Calculated properties

compound & case & functional & remark & energy of the crystal that it was cut from relative to the bulk monoclinic (P21/c) phase [meV per cation] \\
\hline
isolated slab with 8 metal-atom layers built from bulk P42/nmc HfO$_{2}$ in the (100) orientation & 3.6 × 3.6 × 5.2 Å cell setting, bare surfaces, lateral lattice parameters relaxed, areas from the unrelaxed slab & HSE06 on r²SCAN+rVV10 geometries & not checked against measurements & 154.7 \\
unsupported 8-cation-layer (011) slab cleaved from ferroelectric o-ZrO$_{2}$ (Pca21) & P ∥ c, 1 NH$_{3}$(ads) per face, 38 Å² cell & LDA on r²SCAN+rVV10 geometries & not checked against measurements & 40.1 \\
unsupported 2-cation-layer (001) slab cleaved from ferroelectric o-Hf$_{0.5}$Zr$_{0.5}$O$_{2}$ (Pca21) & polar axis c, Hf and Zr in alternate planes, 1×2 cell, with 1 × (O²⁻ added on the positive face and O²⁻ taken off on the negative face) per 53 Å² cell, faces named by its polarization as cut & r²SCAN on r²SCAN+rVV10 geometries & not checked against measurements & 55.3 \\